Computed values

compound & symmetry & case & functional & remark & result \\
\hline
MgCd4S3Se2 & Cm & Mn substituting for Cd (next to 4 Se), 1 in 12 & HSE06 & doubtful: it includes the strain energy of another functional's geometry & substitution energy -0.6 eV \\
(11$\bar{2}$0) F$_6$PbPd surface & R$\bar{3}$m & 3.7 Å thick & HSE06 & - & calculated band gap 3.5 eV \\
Li2NiCuO4 & P2/m & - & HSEsol & - & density of states within about 0.4 eV of the Fermi level 0.109 states/eV per atom \\
(10$\bar{1}$0) HfPdSi surface & P$\bar{6}$2m & 13.2 Å thick & r2SCAN & - & work function 4.2 eV \\
Rh5Ge7 & I4mm & Si substituting for Ge (site 1 of 3), 1 in 21 & PBEsol & - & substitution energy -0.2 eV \\
Ag$_3$Ba$_2$Ge$_4$Li & P$\bar{4}$m2 & - & r2SCAN & - & density 6.463 g/cm³; mean distance to the nearest neighbour 2.842 Å; lattice constant a 4.610 Å; lattice constant c 10.83 Å; mean distance from Ge to its 4 nearest neighbours 2.682 Å \\
F$_7$HK$_2$Ti & P2$_1$/m & $\mathrm{O_{F}}$ (site 2 of 5), site fraction 1/28 & HSE06 & doubtful: the result may have an error that comes from the set-up or the analysis & largest spin moment on one atom 0.699 μB \\
ScSbO4 & P21/c & - & HSE06 & - & calculated band gap 4.0 eV \\
(11$\bar{2}$0) Al$_2$GaN$_2$P surface & P3m1 & 6.7 Å thick & HSE06 & - & ionization energy 5.5 eV \\
C$_2$Hf$_4$SeSn & P$\bar{6}$m2 & - & r2SCAN & - & volume 17 Å³/atom \\
B1 hafnium mononitride & - & $\mathrm{Ni_{Hf}}$, site fraction 1/16 & PET-OMat-S (machine-learned potential) & - & substitution energy 3.0 eV \\
MnSi$_2$ (manganese disilicide) & I4/mmm & - & PBEsol & - & net moment 0.3 μB/atom \\
Hf2ZrC3 & I4/mmm & (110) surface, 9.3 Å film & HSE06 & - & density of states within about 0.2 eV of the Fermi level 0.111 states/eV per atom \\
Ca2Ir4ZnP3 & P-4m2 & neutral Ir vacancy (site 2 of 3), 30-atom cell & PBEsol & - & density of states within about 0.4 eV of the Fermi level 0.426 states/eV per atom \\
(11$\bar{2}$0) GaIn$_3$PSb$_3$ surface & R3m & 8.8 Å thick & HSE06 & - & electron affinity 3.6 eV \\
BeHg$_8$MgS$_4$Se$_6$ & C2 & - & SevenNet-0 (machine-learned potential) & - & volume 27 Å³/atom \\
RbMgP & P4/nmm & - & PBEsol & - & mean electron mass 0.18 m_e \\
(110) NiPdSb surface & F$\bar{4}$3m & 8.3 Å thick & r²SCAN+rVV10 & - & density of states within about 0.2 eV of the Fermi level 0.713 states/eV per atom \\
Pb$_6$S$_2$SeTe$_3$ & C2/m & - & r2SCAN & - & energy of formation -0.6 eV/atom \\
Y3Ge2Si2 & C2/m & (001) surface, 6.7 Å film & LDA & - & density of states within about 0.2 eV of the Fermi level 0.645 states/eV per atom \\
AlB$_4$Mn$_3$ & Pmmm & $\mathrm{V_{Al}}^{×}$, 32 atoms per supercell, pure elements as reference & PET-OMat-S (machine-learned potential) & - & defect formation energy 2.2 eV \\
O$_5$SrV$_2$ & P2$_1$/m & $\mathrm{Va_{O}}^{×}$ (next to 1 V), 32-atom host supercell & HSE06 & - & calculated widest gap near the Fermi level 2.312 eV; calculated gap between filled and empty levels 2.312 eV; net spin moment of the cell 2 μB; largest spin moment on one atom 1.962 μB \\
GaMg$_3$Sn$_4$ & Pmmm & - & PBEsol & doubtful & density of states within about 0.4 eV of the Fermi level 0.400 states/eV per atom \\
Ni5InSn2 & Cmmm & - & LDA & - & density of states within about 0.4 eV of the Fermi level 0.628 states/eV per atom \\